Computed values

At the HSE06@PBE level, hexagonal In2PCl (P-6m2, #187) shows a calculated band-gap energy of 1.06 eV.